{"formula": "double perovskite MgLa2GeO6", "case": "As(O) center, sublattice concentration 1/18", "xc": "DFT-r2SCAN", "unit-cell parameter a [angstrom]": 5.579, "c [angstrom]": 14.28, "mean dopant-site bond length (CN = 2) [angstrom]": 2.508, "change in cell volume per atom [%]": 8.544}
{"formula": "LiBiF4", "sg": "I4_1/a, tetragonal", "case": "(001)-oriented surface, film 11.2 angstroms in thickness", "xc": "optPBE-vdW", "E_vac − E_VBM [eV]": 8.0}
{"formula": "V10Ge7", "sg": "P-31m, trigonal", "case": "In(Ge) center (12-fold site), sublattice concentration 1/14", "xc": "DFT-r2SCAN", "ΔE_sub [eV]": 1.6}
{"formula": "HfCrSi", "sg": "Pnma, orthorhombic", "case": "(010)-oriented surface, film 5.1 angstroms in thickness", "xc": "DFT-r2SCAN", "remark": "doubtful", "theoretical Eg [eV]": 0.0}
{"formula": "BaScAuS3", "sg": "Cmcm, orthorhombic", "case": "(110)-oriented surface, film 3.8 angstroms in thickness", "xc": "DFT-r2SCAN", "electron affinity [eV]": 3.2}
{"formula": "CoNi5S8", "sg": "I-4m2, tetragonal", "case": "S(i)× center, 28-atom supercell", "xc": "DFT-r2SCAN", "density of states within about 0.4 eV of the Fermi energy [states/eV per atom]": 0.543}
{"formula": "Cu6InSn", "sg": "P-6m2, hexagonal", "case": "(11-20)-oriented surface, film 5.4 angstroms in thickness", "xc": "HISS", "remark": "doubtful: it includes the strain energy of another functional's geometry", "surface energy σ [J m-2]": 1.1}
{"formula": "Ti4TaRu3Cu2", "sg": "Cm, monoclinic", "case": "Ti(Ru)× center (next to 3 Ta and 5 Ti), 30-atom supercell", "xc": "DFT-HSE06", "density of states within about 0.4 eV of the Fermi energy [states/eV per atom]": 0.578}